{"formula": "Sr3In4Pb", "sg": "Cmcm", "xc": "r²SCAN", "Drude plasma frequency calculated with r2SCAN [eV]": 1.76, "ρ(300 K) for 8 nm × 8 nm wire from r2SCAN [μΩ cm]": 88.6, "electrical resistivity due to phonon scattering at 77 K, calculated with Ziman's formula and the r2SCAN functional [μΩ cm]": 16.38, "τ_Drude (300 K, r2SCAN) [fs]": 21.0, "phonon-limited temperature coefficient of resistivity α (r2SCAN, 300 K) [% per K]": 0.342, "ρ_max/ρ_min over crystal directions in r2SCAN": 3.20}
{"formula": "MgZnO2", "sg": "P3m1", "xc": "r²SCAN", "BTE-calculated LTC along the a axis at 300 K using r2SCAN [W/mK]": 51.32, "BTE-calculated b-direction phonon thermal conductivity κph at 300 K in r2SCAN [W/mK]": 51.32, "r2SCAN BTE lattice thermal conductivity along c at 300 K [W/mK]": 36.08, "κ-weighted median phonon MFP (r2SCAN, BTE, 300 K) [nm]": 85.3, "lattice contribution to the thermal conductivity at 300 K (directional average, single isotope per element, r2SCAN + BTE) [W/mK]": 50.38, "τ_4ph⁻¹/τ_tot⁻¹ for heat-carrying modes (r2SCAN-BTE, T = 300 K) [%]": 6.9}
{"formula": "CaPd6Sn4", "sg": "P-6m2", "xc": "Meep, on r2SCAN+rVV10", "365 nm extinction ratio as a wire-grid polarizer [dB]": 21.2, "wire grid polarizer transmission (365 nm) [%]": 64}
{"formula": "Al2CS", "sg": "I-42d", "xc": "r²SCAN", "phonon thermal conductivity κph in the direction where it is highest, from the Boltzmann equation with r2SCAN at 300 K [W/mK]": 69.40}
{"formula": "Ca4Nb2O9", "sg": "P-3c1", "xc": "r²SCAN", "density [g/cm^3]": 4.04, "energy above the lowest-energy combination of other phases [meV per atom]": 11, "cohesive energy of the solid [eV/atom]": 6.34}
{"formula": "Ti4CO", "sg": "Imma", "xc": "r2SCAN, with independent particles", "imaginary refractive index k of the film at 248 nm": 2.23, "refractive index n of the film at 248 nm": 2.01}
{"formula": "Lu2SiI2", "sg": "R-3m", "xc": "r²SCAN", "computed Eg [eV]": 0.27}
{"formula": "chalcopyrite AuInTe2", "case": "(102) facet", "xc": "r²SCAN", "γ_surf [J/m^2]": 0.25}
{"formula": "Lu3Au3Bi4", "sg": "I-43d", "case": "(100) surface", "xc": "r²SCAN", "γ_surf [J/m^2]": 0.82}
{"formula": "CaSn2O3", "sg": "Pnma", "xc": "r2SCAN with independent particles and HSE06's gap", "spread of the absorption onset energy E_onset between polarisations [eV]": 0.45, "ε∞ (IPA)": 5.00, "photovoltaic efficiency limit for an absorber thickness of 500 nm [%]": 8.4, "absorption coefficient at 589 nm [per μm]": 0.00}
{"formula": "Zn2TaN3", "sg": "Cmc2_1", "xc": "r2SCAN+rVV10", "incompressibility [GPa]": 161}
{"formula": "pucherite (BiVO4)", "expt.": "density 6.69 g/cm³ (pucherite)", "xc": "r²SCAN", "density [g/cm^3]": 6.74, "energy above the lowest-energy combination of other phases [meV per atom]": 8, "cohesive energy of the solid [eV/atom]": 5.16}
{"formula": "Ti4N5", "sg": "I4/m", "xc": "Meep, on r2SCAN", "365 nm extinction ratio as a wire-grid polarizer [dB]": 25.3, "wire grid polarizer transmission (365 nm) [%]": 66}
{"formula": "VB3", "sg": "C2/m", "xc": "r2SCAN, harmonic", "ω_max (r2SCAN) [cm^-1]": 906, "ω_min at cell-doubling q-points (r2SCAN, negative if imaginary) [cm^-1]": 191, "r2SCAN ratio of the top to the bottom of the first phonon gap (1 if gapless)": 1, "r2SCAN harmonic volumetric specific heat at 298 K [MJ/(m³·K)]": 3.049}
{"formula": "YMgGa3", "sg": "I-4m2", "xc": "r²SCAN", "density [g/cm^3]": 5.44, "energy above the lowest-energy combination of other phases [meV per atom]": 67, "cohesive energy of the solid [eV/atom]": 3.34, "electronic DOS g(EF) [per eV per atom]": 0.48}
{"formula": "Li2SrAg2", "sg": "P4/mmm", "xc": "PBEsol", "G [GPa]": 14, "elastic modulus (E) [GPa]": 36}